Calculated properties

PBE+D3 predicts that a two-dimensional (2D) nanosheet of indium(II) telluride (parallel-stacked bilayer, Te on top of Te) has an ionisation energy of 5.18 eV.
PBE+D3(BJ) predicts that a two-dimensional (2D) nanosheet of Bi2Se2Te (two monolayers in the same orientation, selenium above bismuth) has an ionisation energy of 5.53 eV.
DFT-LDA predicts that a two-dimensional (2D) nanosheet of gallium monoselenide (double layer, interlayer rotation 180°, Se–Se eclipsed across the interface) has an ionisation energy of 5.80 eV.
HSE06@PBE predicts that a two-dimensional (2D) nanosheet of In2SeS (two stacked monolayers, same orientation, sulfur over hollow sites) (remark: doubtful) has an ionisation energy of 6.07 eV.
DFT (PBE) gives a two-dimensional (2D) nanosheet of GeBrI (double layer, interlayer rotation 180°, I–I eclipsed across the interface) (remark: doubtful) an ionisation energy of 6.42 eV.
DFT-LDA gives a two-dimensional (2D) nanosheet of stannic sulfide (bilayer, 180° twist, S on top of Sn) (remark: doubtful) an ionisation energy of 6.79 eV.
SCAN predicts that a sheet of PbI2 (two layers, parallel, I over Pb) has an ionisation energy of 6.59 eV.
r2SCAN+D3(BJ) gives a two-dimensional (2D) nanosheet of InGaSeTe (two monolayers stacked with a 180° twist, tellurium over hollow sites) (remark: doubtful) an ionisation energy of 5.89 eV.
PBE+D3(BJ) gives a sheet of InGaS2 (two layers, parallel, S over In) (remark: doubtful) an ionisation energy of 6.32 eV.
r2SCAN meta-GGA predicts that a two-dimensional (2D) nanosheet of tungsten(IV) selenide (two monolayers stacked with a 180° twist, selenium over hollow sites) has an ionisation energy of 5.27 eV.
AM05 predicts that a two-dimensional (2D) nanosheet of Hf2N2IBr (remark: doubtful) has an ionisation energy of 5.23 eV.
rev-vdW-DF2 gives a two-dimensional (2D) nanosheet of tungsten(IV) telluride (bilayer, 180° twist, Te on top of W) an ionisation energy of 4.91 eV.
rev-vdW-DF2 gives a two-dimensional (2D) nanosheet of moly disulfide (parallel-stacked bilayer, S on top of S) an ionisation energy of 5.91 eV.
DFT-LDA gives a sheet of WSeTe (two layers, parallel, Te over Se) (remark: doubtful) an ionisation energy of 5.54 eV.
PBE+D3(BJ) predicts that a sheet of ZrS2 (two layers, parallel, S over Zr) has an ionisation energy of 6.38 eV.
rev-vdW-DF2 gives a sheet of MoSe2 (two layers, turned 180°, Se over Se) an ionisation energy of 5.55 eV.